DFT results

## trigonal SnSi11 [P3m1]
optB88-vdW results
mean density of states in a window of roughly ±0.4 eV centred on E_F: 0.102 states/eV per atom

## tetragonal MgBeSi2As4 [I-4]
PET-OMAD-S (machine-learned potential) results
volume per atom: 21.1 Å³/atom

## cubic MgRh2In [Fm-3m]
HISS results
lowest zone-center optical phonon frequency (negative if imaginary): 184.9 cm⁻¹

## cubic AuCu4Ag [F-43m]
r2SCAN results
remark: without LO-TO splitting
highest Γ-point phonon frequency: 331 cm⁻¹

## Hf4CF3 [Pm-3m], on the lattice of Hf4CN3
r2SCAN results
mean density of states in a window of roughly ±0.2 eV centred on E_F: 0.408 states/eV per atom

## tetragonal AuCu2In [I-4m2]
r2SCAN results
remark: without LO-TO splitting
highest Γ-point phonon frequency: 174 cm⁻¹

## tetragonal ordered CsNaS0.5Te0.5 [P4mm]
r2SCAN results
electron effective mass m*: 0.27 m₀

## cubic MgHf3O4 [Pm-3m]
SCAN results
volume per atom: 11.3 Å³/atom